First-principles data

When a Mn substitutional on Si (Mn(Si)) in CoSi (P2_13, no. 198) is calculated with DFT (r2SCAN) (remark: not checked against measurements), the formation energy relative to that of Mn's most stable site (extreme Co-rich limit, where a native defect costs no energy) is 0.00 eV, the formation energy relative to that of Mn's most stable site (extreme Si-rich limit, where a native defect costs no energy) is 2.01 eV and the formation energy relative to that of Mn's most stable site (chemical potentials midway between their two extremes) is 0.33 eV.